Calculated properties

HSE06 gives orthorhombic LaTaO4 a calculated largest E_g near the Fermi energy of 4.968 eV and a calculated energy of the lowest unoccupied state relative to the highest occupied state of 4.968 eV.

HSE06 predicts that a (010) slab of monoclinic CuAlSSe in Cc, No. 9 (11.5 Å film) has a surface energy γ of 0.5 J/m^2.

r2SCAN predicts that orthorhombic HfSnS4 in Imma, No. 74 has a unit cell dimension a of 7.302 angstrom, a cell length b of 7.348 angstrom and a c lattice constant of 10.50 angstrom.

PBEsol gives rhombohedral Zr2TaMoC4 in R3m, No. 160 a bulk modulus K of 290 GPa.

HSE06 gives Ba2Na2SeSF2 in Imma a mean bond length at the S site for 4-fold coordination of 2.780 angstrom.

PBEsol gives a neutral vacant palladium site (Va(Pd)) in monoclinic CoPdAs6 in C2/m, No. 12 (32-atom cell, from the pure elements) a formation enthalpy of 2.2 eV.

r²SCAN+rVV10 gives the (110) surface of ZrRuFeSn in F-43m (11.1 Å film) (remark: doubtful) a WF of 4.2 eV.

PBEsol gives hexagonal BaAl4O7 in P63/m, No. 176 a C44 of 82.69 GPa, a largest normal-mode wavenumber at the simulation cell's Brillouin-zone center of 876.4 1/cm, a VRH Poisson's ratio of 0.267, a longitudinal wave speed c_L in a polycrystal of 8.044 km s⁻¹, a polycrystalline transverse sound velocity of 4.537 km s⁻¹ and a Debye temperature from elastic constants of 664.4 K.